r²SCAN gives the CdS (000-1)/Pt₃In interface an energy per unit interface area of 0.77 J/m^2.

r²SCAN gives YGa2 on AlN(000-1) an energy per unit interface area of 1.70 J/m^2.

r²SCAN gives the Ge (100)/YRh₅ interface an energy per unit interface area of -1.16 J/m^2.

r²SCAN predicts that the 4H-SiC (0001)/ZrCu₅ interface has an energy per unit interface area of 1.43 J/m^2.

r²SCAN predicts that the Ge (100)/TiRe interface has an energy per unit interface area of 0.49 J/m^2.

r²SCAN gives the ZnO (000-1)/PdGe interface an energy per unit interface area of 0.40 J/m^2.

r²SCAN predicts that the AlN (000-1)/Hf₂Ga₃ interface has an energy per unit interface area of 2.12 J/m^2.

r²SCAN gives ScPt3 on Si(110) an energy per unit interface area of -0.10 J/m^2.

r²SCAN gives V3Pt on GaN(0001) an energy per unit interface area of 0.94 J/m^2.

r²SCAN gives Ni3B on O-terminated diamond(111) an energy per unit interface area of -2.88 J/m^2.

r²SCAN predicts that YC2 on GaN(0001) has an energy per unit interface area of 0.51 J/m^2.

r²SCAN gives MoNi4 on GaAs(110) an energy per unit interface area of 0.92 J/m^2.

r²SCAN predicts that the Si (110)/PdSi interface, with Y segregated at the interface has an energy per unit interface area of 0.38 J/m^2.

r²SCAN predicts that the Si (100)/LaPt₅ interface has an energy per unit interface area of -0.88 J/m^2.

r²SCAN gives YZn3 on Si(001) an energy per unit interface area of 0.55 J/m^2.

r²SCAN predicts that the SiGe (110)/NbSn₂ interface has an energy per unit interface area of 0.89 J/m^2.

r²SCAN predicts that ScRu on GaN(0001) has an energy per unit interface area of 0.90 J/m^2.

r²SCAN predicts that the F-terminated diamond (110)/Bi interface has an energy per unit interface area of -4.29 J/m^2.

r²SCAN predicts that the GaN (0001)/ScIn₃ interface has an energy per unit interface area of 0.74 J/m^2.

r²SCAN predicts that the CdZnTe₂ (001)/NiZn interface has an energy per unit interface area of 0.93 J/m^2.

r²SCAN gives the Ge (110)/Rh₂Sn interface an energy per unit interface area of 0.09 J/m^2.

r²SCAN predicts that the Ga₂AsP (110)/NiSi interface has an energy per unit interface area of 1.22 J/m^2.

r²SCAN gives the Ga₂AsP (001)/HfSi₂ interface an energy per unit interface area of -0.25 J/m^2.

r²SCAN gives the Si (100)/Zr₃Si₂ interface, with W segregated at the interface an energy per unit interface area of 0.75 J/m^2.